Simulation summary

Q: What does r2SCAN give for hexagonal Be2Zr (P63/mmc)?
A: The volume is 13.6 Å³ per atom.

Q: What does r2SCAN give for tetragonal CrTiH3 (P4/nmm)?
A: The energy of formation is -0.29 eV per atom.

Q: What does r²SCAN, with a core hole give for orthorhombic Ir2Dy7Te2 (Imm2)?
A: The mean Te 3d5/2 binding energy with a core hole is 573.11 eV and the range of the Te 3d5/2 binding energies over the sites is 0.14 eV.

Q: What does r2SCAN give for rhombohedral TaNaTeS (R3m)?
A: The calculated band gap is 0.61 eV.